Simulation summary

According to HSE06, an O vacancy with added H near the interface of SiO2 on GaN(1-100) (0.7 Å into the amorphous SiO2 from interface 1) (remark: one site in one model; one charge is only metastable; the passivant doesn't stay bonded at the defect; its depth differs with its charge; this method missed its lab check) has an ε(+2/+1) − E_VBM, GaN of -0.02 eV.